Calculated properties

| Crystal | Case | Functional | Remark | Dissociation energy at 0 K [eV] |
|---|---|---|---|---|
| GeH₃ + H channel of gas-phase GeH₄ dissociation | - | r²SCAN-D4//ωB97X-D3(BJ) | not checked against measurements | 3.47 |
| the gas-phase dissociation Ga(O2CH)3 → Ga(O2CH)2 + O2CH | - | r²SCAN-D4//ωB97X-D3(BJ) | not checked against measurements | 4.28 |
| the gas-phase dissociation MoCl2(PMe3)2 → MoCl2(PMe3) + PMe3 | - | r²SCAN-D4//ωB97X-D3(BJ) | not checked against measurements; a ground state's spin is unsure | 1.46 |
| MoClBr₃ + Br channel of gas-phase MoClBr₄ dissociation | - | ωB97M-V//ωB97X-D3(BJ) | not checked against measurements | 0.97 |
| CF₂ + Br channel of gas-phase CF₂Br dissociation | - | PBE0-D3(BJ)//ωB97X-D3(BJ) | not checked against measurements | 1.73 |
| gas-phase dissociation TiCpMe3 → TiCpMe2 + CH3 | - | PBE0-D3(BJ)//ωB97X-D3(BJ) | not checked against measurements | 2.29 |
| the gas-phase dissociation CoF2 → CoF + F | - | ωB97M-V//ωB97X-D3(BJ) | not checked against measurements; a ground state's spin is unsure; spin-contaminated | 5.25 |
| gas-phase dissociation GeMe2I → GeMeI + CH3 | - | ωB97M-V//ωB97X-D3(BJ) | not checked against measurements | 1.72 |
| C₂H₃F + F channel of gas-phase CHF₂CH₂ dissociation | parent molecule: 2,2-difluoroethyl radical | PBE0-D3(BJ)//ωB97X-D3(BJ) | not checked against measurements | 2.37 |
| removal of AsH₃ from gaseous GaCl(AsH₃) to leave GaCl | - | r²SCAN-D4//ωB97X-D3(BJ) | not checked against measurements | 0.12 |
| gas-phase dissociation Se(SMe)2 → Se(SMe) + SMe | - | ωB97M-V//ωB97X-D3(BJ) | not checked against measurements | 2.10 |
| gas-phase dissociation AlH2(iBu) → AlH2 + iBu | - | PBE0-D3(BJ)//ωB97X-D3(BJ) | not checked against measurements | 3.15 |